α-In2Se3-type monolayer of In2SSe2 (Se-In-S-In-Se from the bottom), in a form that is polar, but stacked as AbBaC, on the polar form's lattice by r2SCAN (remark: not checked against measurements) => energy relative to the polar form 7.40 meV per 5-atom cell
an α-In2Se3-type monolayer of Ga2SSe2 (S-Ga-Se-Ga-Se from the bottom), the polar form is the one with its fourfold metal below, in the reversed form with its fourfold metal above, on the polar form's lattice by LDA (remark: not checked against measurements; the gap closes away from the polar form, so it's sensitive to the k-mesh) => energy relative to the polar form 32.00 meV per 5-atom cell
monolayer α-In2Se3-type AlGaSe3 whose planes run Se, Al, Se, Ga, Se from the bottom, the polar form is the one with its fourfold metal below, lowest form kept from a search in a 2×2 cell, on the polar form's lattice, space group P1 by r2SCAN+rVV10 (remark: not checked against measurements; only roughly relaxed, and may have returned to the polar or another known form) => energy relative to the polar form -130.00 meV per 5-atom cell, magnitude of the vacuum-level offset between its two sides 0.61 V, vertical centre-to-centre distance between the highest and lowest atoms 6.49 angstrom
monolayer In2O3 in the α-In2Se3 structure, in a form that is polar, but stacked as AbBaC, on the polar form's lattice by PBEsol (remark: not checked against measurements) => energy relative to the polar form -1.01 meV per 5-atom cell